DFT results

| compound | space group | system | functional | dimensionless e-ph coupling constant |
|---|---|---|---|---|
| As3In4S | I-42m, tetragonal | - | linear response in r²SCAN | 0.43 |
| AgCd5 | Cm, monoclinic | - | linear response in PBEsol | 0.25 |
| PS2Sc3 | Immm, orthorhombic | - | linear response in r²SCAN | 0.36 |
| CaNi5Si2 | I4/mmm, tetragonal | spin-orbit: if heavy | linear response in r²SCAN | 0.15 |
| LiO3Sc2 | Cmmm, orthorhombic | - | linear response in r²SCAN | 0.46 |
| HfSb | Cmcm, orthorhombic | - | linear response in r²SCAN | 0.415 |
| Al2Zn3 | R-3m, rhombohedral | - | linear response in r²SCAN | 0.43 |
| Au2HgIn2Sn | P-4m2, tetragonal | - | linear response in r²SCAN | 0.49 |
| 1T-TiSe2 | P-3m1 | - | linear response in PBEsol | 0.51 |
| Ni5Al6 | Immm | - | linear response in r²SCAN | 0.26 |
| Cl3La4Pb2 | P-3m1, trigonal | - | linear response in PBEsol | 0.41 |
| tetragonal pentamolybdenum trisilicide | - | - | linear response in r²SCAN | 0.476 |